slab model of the orthorhombic Pca21 HfO2 (101) surface (free-standing, 8 cation layers), polar axis: c, cell: 1x2 (73 Å²), adsorbates: OH⁻ (positive face) and H⁺ (negative face), pairs per cell: 1 by r²SCAN+rVV10 (remark: not checked against measurements) -> mid-film polar off-centering as a proportion of bulk, measured along the bulk off-centering direction 84 %, in-plane polar displacement of cations relative to anions at the film centre (magnitude) 0.190 Å, polar cation shift u_⊥ w.r.t. anions (film center, toward the + face) 0.152 Å